Co3La2SrO9 in P-1 was studied in hybrid DFT (HSE06), where its magnitude of the largest Co magnetic moment within atomic spheres equals 2.96 μB and its magnitude of the largest O magnetic moment within atomic spheres equals 0.17 μB.

Y3Ca2Si3O13 in P63/m was studied in hybrid DFT (HSE06), where its magnitude of the largest O magnetic moment within atomic spheres equals 0.84 μB.